Calculated properties

Q: What does r2SCAN give for the (11-20) surface of GeSi4C [P3m1] (7.2 Å film) (remark: doubtful: it includes the strain energy of another functional's geometry)?
A: The specific surface energy is 0.93 J m⁻².

Task: estimate the PBEsol result for the monoclinic CrTi3N4 (010) surface [C2/m, no. 12] (4.4 Å thick film).
Answer: specific surface energy 2.91 J m⁻²